First-principles data

Compound	System	Theory	Remark	²H quadrupole coupling constant C_Q [MHz]	Quadrupolar asymmetry
a-InGaZnO4	H atom (of a hydroxyl; nearest O at 0.971 and 2.39 Å; its O has Zn at 2.05 Å (which has 4 O), Zn at 2.09 Å (5 O), In at 2.28 Å (6 O)) at interstitial H (charge +1; as a hydroxyl; nearest metals Zn at 2.3 Å, Zn at 2.3 Å, Zn at 2.5 Å, In at 2.6 Å and Ga at 2.9 Å)	LAK on r²SCAN geometries	such values missed their lab check, which had only other elements; a learned potential made the glass	0.287	0.02
amorphous In-Ga-Zn oxide (In:Ga:Zn = 3:1:2)	H atom (of a hydroxyl; nearest O at 0.972 and 2.23 Å; its O has In at 2.17 Å (which has 5 O), In at 2.29 Å (5 O), In at 2.38 Å (5 O)) at an O vacancy holding two H (charge +2; as one H on metal and a hydroxyl; the missing O was bonded to 4 In; nearest metals In at 2.0 Å, In at 2.2 Å, In at 2.3 Å, In at 2.5 Å and Ga at 3.5 Å)	LAK on r²SCAN geometries	such values missed their lab check, which had only other elements; a learned potential made the glass; includes a lasting rearrangement of the glass	0.280	0.05